First-principles data

r²SCAN on r²SCAN+rVV10 geometries gives a Cl atom (in ClOV; bonded to V) of the adsorbed product of the step O-VOCl2* + H → O-VOCl* + HCl (earlier: VOCl3 binds at O-H and loses Cl as HCl) on SiO2(101) (α-cristobalite, single SiOH: 4.9 nm⁻²) (surface concentration Γ = 0.61 nm⁻²) (remark: the product may have lower forms) a Bader charge of Cl (ground state) of -0.60 e, a Bader charge of Cl (with the core hole, counting its charge) of 0.10 e and an adsorbate's gain of Bader electrons with the core hole (which overstates the charge transfer) of 0.21.
RPBE ΔSCF on r²SCAN+rVV10 geometries predicts that a surface O atom (bonded to Ir, and to Nb of the adsorbate; 0.9 Å above the adsorbate-free surface's top heavy atom) beside reacted NbCl5 (split into Cl4Nb (on Ir and O) and Cl (on Ir)) on 0.25 ML O(fcc)/Ir(111)-(2×2) (surface concentration Γ = 0.98 nm⁻²) (remark: its lab check passed, but had no case like this; other products may be lower) has a core-level O 1s binding energy (from the Fermi level, calibrated to one measured line) of 529.92 eV.
r²SCAN+rVV10 gives the etch step Br(g) → Br (on the site's own Ge), with none of the surface's bonds parted (the first reaction of Br• near the Ge-Ge dimer bond of (*Ge)2(*GeCl)GeCl) on Ge(100)-(2×1) surface with every surface dimer terminated by one Cl per atom (1.28 nm² slab cell) (remark: this method missed its lab check on barriers; a barrierless path may exist; another bond may react more easily; its electronic state is in doubt; semilocal DFT tends to lower or remove radicals' barriers; the etchant has already bound at the start; the saddle covers only part of the step; the saddle may be that of another motion) a reverse barrier of 0.13 eV.
HISS gives N_i near the SiO2/Si3N4 interface (amorphous SiO2 layer, 1.2 Å away from interface 1, bonded to 1 nitrogen when the charge is +3 and to 3 silicon when it is -3) (remark: one site in one model; includes a wider rearrangement of the stack; the defect moves or rebonds away from this site; its depth differs with its charge; the same calculation in HSE06 missed its lab check) an effective correlation energy U (charge -1) of 2.26 eV.